At the EAM (force field) level, CoCuAl2 (space group Cmmm) shows an arithmetic mean of the Voigt and Reuss shear moduli of 14.95 GPa, a Young's modulus (Voigt–Reuss–Hill average) of 42.34 GPa, a Poisson's ratio (Voigt–Reuss–Hill average) of 0.416, a speed of sound (longitudinal, polycrystalline) of 4.824 km/s, a transverse sound velocity v_t of the polycrystalline aggregate of 1.833 km/s and an elastic Debye temperature θ_D of 243.4 K. At the HSE06 level, the (100) surface of HfTiO4 (space group I-4m2) (3.9 Å film) shows a calculated direct gap E_g,dir of 5.611 eV.